{"compound": "amorphous gallium zinc oxide with an atomic Ga:Zn ratio of 1:1", "system": "O atom (neighbours Ga at 1.88 Å (which has 5 O), Zn at 1.96 Å (5 O), Zn at 2.00 Å (4 O), Zn at 2.13 Å (5 O)), quenched structure 3, no defects, broadening of 1 eV, energy axis shifted so the ZnO peak matches experiment", "method": "LAK with a full core hole on r2SCAN geometries", "remark": "not checked against measurements; a learned potential made the glass", "O K-edge XAS peak cross-section (1st of 2 peaks) [Mb]": 1.13, "O K-edge XAS peak cross-section (peak 2 of 2) [Mb]": 0.81}